Calculated properties

r2SCAN+rVV10 with HSE06 band edges predicts that a bilayer with BiTeBr on top of Sb<sub>2</sub>Te<sub>3</sub> (remark: unreliable, as it has next to no gap; this method failed a lab check: barrier for holes) has a valence-band edge of Sb<sub>2</sub>Te<sub>3</sub> above that of BiTeBr of 1.637 eV.

r2SCAN + spin-orbit coupling predicts that holes in Ge2Sb2Se5 (space group P-3m1) (remark: The undoped crystal's own electrons and holes change the coefficient by 10 μV/K or more up to 10¹⁸ per cm³ at 600 K and up to 10¹⁹ at 900 K, and the second set's often at heavier doping and lower temperature too. Those values hang on the gap, and on giving electrons and holes the same relaxation time. r2SCAN usually makes a gap too narrow. HSE06 gives these bands a gap of 0.38 eV) has a maximum PF/τ at 300 K of 22 ×10¹⁰ W/(m K² s), a maximum PF/τ at 600 K of 60 ×10¹⁰ W/(m K² s) and a maximum PF/τ at 900 K of 86 ×10¹⁰ W/(m K² s).

r²SCAN predicts that Ca2Au (space group C2/m) has an electric field gradient V<sub>zz</sub> at Au of 9.96 ×10²¹ V/m², an EFG asymmetry parameter η at the Au site of 0.57, an Au NQCC (absolute value) of 132 MHz and a highest zero-field quadrupole resonance frequency of the Au nuclei of 69.4 MHz.

r2SCAN + spin-orbit coupling gives n-type conduction in hexagonal MoW<sub>3</sub>S<sub>8</sub> (space group P-6m2, hexagonal) (remark: The undoped crystal's own electrons and holes change the coefficient by 10 μV/K or more up to 10¹⁸ per cm³ at 900 K, and the second set's often at heavier doping and lower temperature too. Those values hang on the gap, and on giving electrons and holes the same relaxation time. r2SCAN usually makes a gap too narrow) a peak τ-scaled power factor σS²/τ at 300 K under the constraint abs(S) ≥ 100 μV K⁻¹ of 11 ×10¹⁰ W/(m K² s).

r2SCAN+rVV10 with HSE06 band edges gives Pnnm FeSe2(010) on F-43m InSb(100) a valence-band edge of FeSe<sub>2</sub> above that of InSb of -0.64 eV and a conduction-band edge of FeSe<sub>2</sub> above that of InSb of 0.85 eV.

r2SCAN+rVV10 gives Ag2HgBr3Cl (space group Cm) an electric field gradient V<sub>zz</sub> at Hg of -26.9 ×10²¹ V/m², an EFG asymmetry parameter η at the Hg site of 0.13, a Hg NQCC (absolute value) of 252 MHz and a highest zero-field quadrupole resonance frequency of the Hg nuclei of 126 MHz.

r2SCAN with HSE06 band edges gives interstitial O in Sr2SnO4 (space group Cmce) (remark: further charges may be stable) an E(+1/+2) - E<sub>VBM</sub> of 0.01 eV and an E<sub>CBM</sub> - E(+1/+2) of 4.59 eV.

r²SCAN predicts that Ca3Pt6Si2 (space group Im-3m) has a magnetic moment of 0.0 μB/atom.

r2SCAN with HSE06 band edges gives a zinc-on-tellurium antisite defect in monoclinic Zn<sub>2</sub>MoO<sub>7</sub>Te (space group P2<sub>1</sub>, monoclinic) (in the growth environment that most promotes this defect) a formation energy at the VBM for charge state +3 of -0.38 eV and a formation energy at the VBM for charge state +1 of 1.92 eV.

r2SCAN + spin-orbit coupling gives NaFeO2 (space group Pna21) a Fe orbital magnetic moment (spin quantization axis along c) of 0.016 Bohr magnetons and a m<sub>orb</sub>(Fe) for M ∥ b of 0.016 Bohr magnetons.

r²SCAN gives Ca2Ir5SnSi2 (space group P4/mbm) an EFG asymmetry parameter η at the Si site of 0.52.

r²SCAN gives monoclinic IrTi<sub>4</sub>Hf (space group C2/m, monoclinic) an Ir NQCC (absolute value) of 140 MHz and a highest zero-field quadrupole resonance frequency of the Ir nuclei of 74.4 MHz.

r²SCAN predicts that the 193Ir Mössbauer spectrum of MnIrPt14 (space group Amm2) has a Mössbauer quadrupole splitting of iridium of 1.25 mm/s, an electric field gradient V<sub>zz</sub> at Ir of 7.25 ×10²¹ V/m² and an EFG asymmetry parameter η at the Ir site of 0.86.

r²SCAN gives Sr2Rh3PtGe4 (space group P-4m2) an electric field gradient V<sub>zz</sub> at Pt of 7.48 ×10²¹ V/m² and an EFG asymmetry parameter η at the Pt site of 0.00.

r²SCAN predicts that tetragonal FeCr<sub>4</sub>Nb<sub>5</sub> (space group P4/mmm, tetragonal) has an asymptotic Curie temperature of 479 K and a spin-wave bandwidth of 638 meV.

HSE06 + spin-orbit coupling gives Ca₄AsNSe (space group No. 107) an intrinsic S<sub>cc</sub>(900 K) of 58 μV K⁻¹.